First-principles data

α-cristobalite AlPO4
functional: r²SCAN
shortest P–O bond length: 1.53 angstrom
shortest Al–O bond length: 1.74 angstrom

KAgZrTeSe2 (P21/m)
functional: r²SCAN+rVV10
ε_2 at 3 eV excluding the intraband (Drude) term: 8.1
ε_2 at 5 eV excluding the intraband (Drude) term: 7.3